Simulation summary

Q: What does rVV10 give for monoclinic Pt2Si2S3O3 (space group Cm, #8)?
A: The mean electron effective mass is 0.80 m_e.

Q: What does GGA-PBEsol give for monoclinic K2LuGaO4 (space group P2/m, #10)?
A: The mean electron effective mass is 0.32 m_e.

Q: What does r²SCAN give for Be5STe4 (space group Imm2)?
A: The mean electron effective mass is 0.39 m_e.

Q: What does GGA-PBEsol give for Ba2HfPdO6 (space group Fm-3m) (remark: doubtful)?
A: The mean electron effective mass is 0.42 m_e.

Q: What does HSE give for Cd2HgMg2S5 (space group R3m)?
A: The mean electron effective mass is 0.19 m_e.

Q: What does r²SCAN give for monoclinic NaCu3O2 (space group P2, #3)?
A: The mean electron effective mass is 1.47 m_e.

Q: What does MN15-L give for Mg2Hg2Se3S (space group Pm)?
A: The mean electron effective mass is 0.16 m_e.

Task: estimate the LDA result for orthorhombic Mg4SnS3Se2 (space group Imm2, #44).
Answer: mean electron effective mass 0.31 m_e

Task: estimate the GGA-PBEsol result for tetragonal IrPO4 (space group I4_1md, #109).
Answer: mean electron effective mass 0.60 m_e

Q: What does r²SCAN give for monoclinic Co3NiF4Br4 (space group Cm, #8) (remark: doubtful)?
A: The mean electron effective mass is 8.69 m_e.

Task: estimate the HISS result for triclinic Gd5ScTeO12 (space group P1, #1).
Answer: mean electron effective mass 0.66 m_e

Q: What does r²SCAN+D3(BJ) give for scheelite lutetium niobate (space group I4_1/a, #88) (remark: doubtful)?
A: The mean electron effective mass is 2.30 m_e.

Q: What does GGA-PBEsol give for monoclinic K2MgGeSe3S (space group Cm, #8)?
A: The mean electron effective mass is 0.54 m_e.

Task: estimate the SG4 result for tetragonal Na2KPS4 (space group I-42m, #121).
Answer: mean electron effective mass 0.71 m_e

Q: What does LDA give for monoclinic ordered Al0.5Ga0.5P0.375As0.5Sb0.125 (space group Pm, #6)?
A: The mean electron effective mass is 0.14 m_e.

Q: What does GGA-PBEsol give for monoclinic Cu2ZrSeS2 (space group Cm, #8)?
A: The mean electron effective mass is 0.84 m_e.